Calculated properties

1. CuRhMn2 (I4/mmm, #139): r2SCAN cell volume per atom 13 Å³/atom
2. InPtPdDy (R-3m, #166): PBE cell volume per atom 20 Å³/atom
3. CoNiF6 (P-1, #2): r2SCAN+U cell volume per atom 11 Å³/atom
4. LiNiVF6 (P42nm): PBE cell volume per atom 11 Å³/atom
5. Cr3FeS6 (P-1, #2): r2SCAN cell volume per atom 18 Å³/atom
6. IrRu3Si2 (P4/mmm, #123): PBE cell volume per atom 13 Å³/atom
7. Na6CuF8 (P-6m2): r2SCAN cell volume per atom 13 Å³/atom
8. PaScCeO6 (Cmcm, #63): r2SCAN+U cell volume per atom 12 Å³/atom